{"compound": "Zn3MgS3Te", "space_group": "P3m1", "method": "DFT (PBEsol)", "elastic stiffness c13 [GPa]": 39.37, "elastic stiffness c33 [GPa]": 114.2, "elastic stiffness c44 [GPa]": 20.56, "Poisson's ratio (Hill)": 0.323, "longitudinal sound velocity v_l (polycrystalline) [km s⁻¹]": 4.817, "speed of sound (shear waves, polycrystal) [km s⁻¹]": 2.465}
{"compound": "BeKP", "space_group": "P6_3/mmc", "method": "DFT (PBEsol)", "elastic stiffness c13 [GPa]": 9.63, "elastic stiffness c33 [GPa]": 78.70, "elastic stiffness c44 [GPa]": 22.37, "Poisson's ratio (Hill)": 0.196, "longitudinal sound velocity v_l (polycrystalline) [km s⁻¹]": 6.726, "speed of sound (shear waves, polycrystal) [km s⁻¹]": 4.135}
{"compound": "SrMn2C2", "space_group": "I4/mmm", "method": "hybrid DFT (HSE06)", "elastic stiffness c13 [GPa]": 40.68, "elastic stiffness c33 [GPa]": 196.9, "elastic stiffness c44 [GPa]": 23.79, "maximum spin magnetic moment on a single atom [Bohr magnetons]": 2.353, "Poisson's ratio (Hill)": 0.277, "longitudinal sound velocity v_l (polycrystalline) [km s⁻¹]": 6.051}
{"compound": "GaNaS2", "space_group": "I-42d", "method": "DFT (PBEsol)", "elastic stiffness c13 [GPa]": 31.58, "elastic stiffness c33 [GPa]": 30.15, "elastic stiffness c44 [GPa]": 21.79, "Poisson's ratio (Hill)": 0.357, "longitudinal sound velocity v_l (polycrystalline) [km s⁻¹]": 4.193, "speed of sound (shear waves, polycrystal) [km s⁻¹]": 1.979}
{"compound": "ZnPt2Au", "space_group": "P4/mmm", "method": "DFT (PBEsol)", "elastic stiffness c13 [GPa]": 188.5, "elastic stiffness c33 [GPa]": 263.3, "elastic stiffness c44 [GPa]": 82.12, "Poisson's ratio (Hill)": 0.370, "longitudinal sound velocity v_l (polycrystalline) [km s⁻¹]": 4.053, "speed of sound (shear waves, polycrystal) [km s⁻¹]": 1.840}
{"compound": "AlHfC2", "space_group": "P4/mmm", "method": "DFT (PBEsol)", "elastic stiffness c13 [GPa]": 111.8, "elastic stiffness c33 [GPa]": 361.6, "elastic stiffness c44 [GPa]": 86.20, "ħω_p (directional average) [eV]": 5.564, "ħω_p,ab [eV]": 4.796, "bare c-axis plasma frequency ω_p,c [eV]": 6.847}
{"compound": "BiLi2NaBr6", "space_group": "R-3", "method": "DFT (PBEsol)", "elastic stiffness c13 [GPa]": 6.89, "elastic stiffness c33 [GPa]": 15.93, "elastic stiffness c44 [GPa]": 5.71, "Poisson's ratio (Hill)": 0.259, "longitudinal sound velocity v_l (polycrystalline) [km s⁻¹]": 2.403, "speed of sound (shear waves, polycrystal) [km s⁻¹]": 1.371}
{"compound": "InZr2", "space_group": "I4/mmm", "method": "DFT (PBEsol)", "elastic stiffness c13 [GPa]": 79.88, "elastic stiffness c33 [GPa]": 144.7, "elastic stiffness c44 [GPa]": 51.19, "ħω_p (directional average) [eV]": 4.794, "ħω_p,ab [eV]": 4.995, "bare c-axis plasma frequency ω_p,c [eV]": 4.363}
{"compound": "ZnTi2Ge", "space_group": "P4/mmm", "method": "hybrid DFT (HSE06)", "elastic stiffness c13 [GPa]": 95.47, "elastic stiffness c33 [GPa]": 204.3, "elastic stiffness c44 [GPa]": 117.0, "Poisson's ratio (Hill)": 0.247, "longitudinal sound velocity v_l (polycrystalline) [km s⁻¹]": 6.112, "speed of sound (shear waves, polycrystal) [km s⁻¹]": 3.542}
{"compound": "AlMnH6", "space_group": "R-3", "method": "DFT (r2SCAN)", "remark": "doubtful: it relaxed to a cell whose proportions differ from the given one's by over 8%", "elastic stiffness c13 [GPa]": 16.41, "elastic stiffness c33 [GPa]": 77.09, "elastic stiffness c44 [GPa]": 36.57, "maximum spin magnetic moment on a single atom [Bohr magnetons]": 3.296, "Poisson's ratio (Hill)": 0.035, "longitudinal sound velocity v_l (polycrystalline) [km s⁻¹]": 5.499}
{"compound": "NaLi2BiI6", "space_group": "R3", "method": "DFT (PBEsol)", "elastic stiffness c13 [GPa]": 12.14, "elastic stiffness c33 [GPa]": 26.92, "elastic stiffness c44 [GPa]": 7.79, "Poisson's ratio (Hill)": 0.310, "longitudinal sound velocity v_l (polycrystalline) [km s⁻¹]": 2.376, "speed of sound (shear waves, polycrystal) [km s⁻¹]": 1.246}
{"compound": "SrCa2S3", "space_group": "P-3m1", "method": "DFT (PBEsol)", "elastic stiffness c13 [GPa]": 38.07, "elastic stiffness c33 [GPa]": 100.1, "elastic stiffness c44 [GPa]": 47.27, "Poisson's ratio (Hill)": 0.229, "longitudinal sound velocity v_l (polycrystalline) [km s⁻¹]": 5.992, "speed of sound (shear waves, polycrystal) [km s⁻¹]": 3.555}
{"compound": "CdLiAgSiS4", "space_group": "I-4", "method": "hybrid DFT (HSE06)", "elastic stiffness c13 [GPa]": 39.13, "elastic stiffness c33 [GPa]": 62.68, "elastic stiffness c44 [GPa]": 23.88, "Poisson's ratio (Hill)": 0.323, "longitudinal sound velocity v_l (polycrystalline) [km s⁻¹]": 4.598, "speed of sound (shear waves, polycrystal) [km s⁻¹]": 2.350}
{"compound": "BaPdZn2", "space_group": "R3m", "method": "DFT (PBEsol)", "elastic stiffness c13 [GPa]": 21.36, "elastic stiffness c33 [GPa]": 73.96, "elastic stiffness c44 [GPa]": 9.44, "ħω_p (directional average) [eV]": 5.023, "ħω_p,ab [eV]": 5.633, "bare c-axis plasma frequency ω_p,c [eV]": 3.498}
{"compound": "LaSb2O4Br", "space_group": "P4/mmm", "method": "vdW-DF-cx", "elastic stiffness c13 [GPa]": 37.17, "elastic stiffness c33 [GPa]": 95.18, "elastic stiffness c44 [GPa]": 28.90, "Poisson's ratio (Hill)": 0.268, "longitudinal sound velocity v_l (polycrystalline) [km s⁻¹]": 4.596, "speed of sound (shear waves, polycrystal) [km s⁻¹]": 2.587}
{"compound": "V2AlC (vanadium aluminum carbide)", "space_group": "R3m", "method": "DFT (PBEsol)", "elastic stiffness c13 [GPa]": 106.1, "elastic stiffness c33 [GPa]": 338.8, "elastic stiffness c44 [GPa]": 152.4, "ħω_p (directional average) [eV]": 4.054, "ħω_p,ab [eV]": 4.719, "bare c-axis plasma frequency ω_p,c [eV]": 2.182}
{"compound": "Li2CaBaP2", "space_group": "P-3m1", "method": "DFT (PBEsol)", "elastic stiffness c13 [GPa]": 29.67, "elastic stiffness c33 [GPa]": 70.56, "elastic stiffness c44 [GPa]": 38.05, "Poisson's ratio (Hill)": 0.205, "longitudinal sound velocity v_l (polycrystalline) [km s⁻¹]": 5.377, "speed of sound (shear waves, polycrystal) [km s⁻¹]": 3.274}
{"compound": "Rb3CsS2", "space_group": "P-4m2", "method": "DFT (PBEsol)", "elastic stiffness c13 [GPa]": 10.46, "elastic stiffness c33 [GPa]": 30.13, "elastic stiffness c44 [GPa]": 5.87, "Poisson's ratio (Hill)": 0.313, "longitudinal sound velocity v_l (polycrystalline) [km s⁻¹]": 2.883, "speed of sound (shear waves, polycrystal) [km s⁻¹]": 1.504}
{"compound": "Rb2AuF", "space_group": "R-3m", "method": "GAM", "elastic stiffness c13 [GPa]": 12.31, "elastic stiffness c33 [GPa]": 28.77, "elastic stiffness c44 [GPa]": 11.28, "Poisson's ratio (Hill)": 0.301, "longitudinal sound velocity v_l (polycrystalline) [km s⁻¹]": 2.307, "speed of sound (shear waves, polycrystal) [km s⁻¹]": 1.230}
{"compound": "CaLa2Mg", "space_group": "P4/mmm", "method": "DFT (PBEsol)", "elastic stiffness c13 [GPa]": 24.15, "elastic stiffness c33 [GPa]": 27.17, "elastic stiffness c44 [GPa]": 28.36, "ħω_p (directional average) [eV]": 2.678, "ħω_p,ab [eV]": 2.769, "bare c-axis plasma frequency ω_p,c [eV]": 2.484}
{"compound": "HfZnSc2O6", "space_group": "R3", "method": "DFT (PBEsol)", "elastic stiffness c13 [GPa]": 110.0, "elastic stiffness c33 [GPa]": 237.1, "elastic stiffness c44 [GPa]": 58.74, "Poisson's ratio (Hill)": 0.334, "longitudinal sound velocity v_l (polycrystalline) [km s⁻¹]": 6.506, "speed of sound (shear waves, polycrystal) [km s⁻¹]": 3.248}
{"compound": "ZnNiLa2", "space_group": "R3m", "method": "DFT (PBEsol)", "elastic stiffness c13 [GPa]": 24.35, "elastic stiffness c33 [GPa]": 18.82, "elastic stiffness c44 [GPa]": 21.67, "ħω_p (directional average) [eV]": 2.805, "ħω_p,ab [eV]": 3.037, "bare c-axis plasma frequency ω_p,c [eV]": 2.271}
{"compound": "Ti2TaBi", "space_group": "P4/mmm", "method": "DFT (PBEsol)", "elastic stiffness c13 [GPa]": 82.24, "elastic stiffness c33 [GPa]": 227.9, "elastic stiffness c44 [GPa]": 74.25, "Poisson's ratio (Hill)": 0.279, "longitudinal sound velocity v_l (polycrystalline) [km s⁻¹]": 4.522, "speed of sound (shear waves, polycrystal) [km s⁻¹]": 2.504}
{"compound": "Ca3NSb", "space_group": "P6_3/mmc", "method": "DFT (PBEsol)", "elastic stiffness c13 [GPa]": 8.99, "elastic stiffness c33 [GPa]": 120.8, "elastic stiffness c44 [GPa]": 7.37, "Poisson's ratio (Hill)": 0.287}